Within DFT (PBE), the (111) surface of Cu3Au-type MnPt₃ (6.7 Å film) is found to have a work function Φ of 5.25 eV.
Within DFT (PBEsol), the (110) surface of CoNi2Cu2 [I4/mmm] (5.2 Å film) is found to have a work function Φ of 4.87 eV.
Within DFT (PBE), the (001) surface of CrB-type NbB (6.3 Å film) is found to have a work function Φ of 3.53 eV. When NbB (Cmcm) is measured, the work function is 3.58 eV (extrapolated to 0 K from linear high-temperature dependence).
A neutral tellurium-site vacancy in a sheet of Hf₃S₂Se₂Te₂ (27-atom cell) was studied in RPBE (remark: doubtful), where its work function Φ equals 4.49 eV.
The (0001) surface of trigonal Te (11.9 Å film) was studied in PBE+SOC (remark: doubtful), where its work function Φ equals 5.25 eV. Measurements on Te (P3121) find a work function of 4.73 eV (approximate, photoelectric threshold).
A sheet of NbSSe [P3m1, no. 156] (2 layers) was studied in DFT-LDA (remark: doubtful), where its work function Φ equals 5.21 eV.
Within DFT (PBE), the (112̄0) surface of CdMnTe₂ [P3̄m1, no. 164] (6.4 Å film) is found to have a work function Φ of 4.88 eV.
The (112̄0) surface of NiSnSb₂ [R3m, no. 160] (4.2 Å film) was studied in DFT (PBE), where its work function Φ equals 4.43 eV.
A (110) film of FePt (about 8 Å thick, with Ni for the outermost Fe) was studied in DFT (PBEsol), where its work function Φ equals 5.16 eV.
The (010) surface of TiTaSi₄ [P2₁/m, no. 11] (7.1 Å film) was studied in DFT-LDA, where its work function Φ equals 4.58 eV.
The (010) surface of ZrTiSi₂ [Pmc2₁, no. 26] (5.1 Å film) was studied in DFT (PBEsol), where its work function Φ equals 3.98 eV.
Within DFT-LDA, the (110) surface of Al2CoCu [P4/mmm] (8.0 Å film) is found to have a work function Φ of 4.88 eV.
The (100) surface of CoNiGeSi [P2₁, no. 4] (9.2 Å film) was studied in DFT (PBEsol), where its work function Φ equals 4.75 eV.
The (010) surface of PtNiSi₂ [Pmc2₁, no. 26] (5.8 Å film) was studied in DFT (PBE), where its work function Φ equals 4.84 eV.
The (010) surface of monoclinic CuF2 [P21/c] (4.6 Å film) was studied in r²SCAN+D3(BJ), where its work function Φ equals 7.35 eV.
Within DFT (PBEsol), a (111) film of Pd (about 13 Å thick, with Pt for the outermost Pd) is found to have a work function Φ of 5.85 eV.
Within DFT (PBE), the (100) surface of C54 TiSi₂ (6.0 Å film) is found to have a work function Φ of 3.99 eV. Measurements on TiSi2 (Fddd) find a work function of 4 eV.
The (110) surface of Fe₂CoCu [Pmmm, no. 47] (8.3 Å film) was studied in revPBE, where its work function Φ equals 4.65 eV.
The (110) surface of Ti₂CN [P4/mmm, no. 123] (12.9 Å film) was studied in DFT (PBE), where its work function Φ equals 3.53 eV.
The (100) surface of orthorhombic Cu2GeSe3 [Imm2] (6.0 Å film) was studied in DFT (PBEsol), where its work function Φ equals 5.17 eV.
The (110) surface of LiNiCdIn [F4̄3m, no. 216] (4.5 Å film) was studied in PW91, where its work function Φ equals 3.50 eV.
The (010) surface of Cu2Al3 [C2/m] (4.4 Å film) was studied in PBE+D3(BJ), where its work function Φ equals 4.12 eV.
Within DFT (PBE), the (010) surface of PtNiGe₂ [Pmc2₁, no. 26] (12.1 Å film) is found to have a work function Φ of 4.70 eV.
The (0001) surface of C40 NbSi2 [P6422] (6.6 Å film) was studied in DFT (PBEsol), where its work function Φ equals 4.15 eV. In the lab, NbSi2 (P6222) shows a work function of 4.19 eV (298 K).